Rh17Cr12 (I-43m) | DFT (r2SCAN) | density 10.10 g/cm³ | energy above competing phases 142 meV/atom | cohesive energy 4.64 eV/atom | states at Fermi level 1.00 per eV per atom
Pt4CaSi2 (P4_2/mnm) | DFT (r2SCAN) | density 12.69 g/cm³ | energy above competing phases 50 meV/atom | cohesive energy 5.80 eV/atom | states at Fermi level 0.43 per eV per atom
HgAg2GeTe2S2 (Fmm2), no spin | DFT (r2SCAN) | density 6.06 g/cm³ | cohesive energy 2.74 eV/atom | states at Fermi level 0.007 per eV per atom
alpha-aluminum(III) oxide | DFT (r2SCAN) | density 3.99 g/cm³ | energy above competing phases -314 meV/atom | cohesive energy 6.45 eV/atom; vs measured: density = 3.96 g/cm³ (ceramic, sintered), cohesive energy = 6.342 eV per atom (hexagonal, 0 K)
TcCaO3 (Pnma) | DFT-PBEsol | density 5.45 g/cm³ | energy above competing phases -20 meV/atom
NaYSn2O6 (P21/c), no spin | r²SCAN+U | density 4.76 g/cm³
LiGe2N3 (Cmc2_1) | DFT (r2SCAN) | density 4.86 g/cm³ | energy above competing phases -133 meV/atom | cohesive energy 4.40 eV/atom
CoCaN (P4_2/mmc) | DFT (r2SCAN) | density 4.20 g/cm³ | energy above competing phases -21 meV/atom | cohesive energy 4.58 eV/atom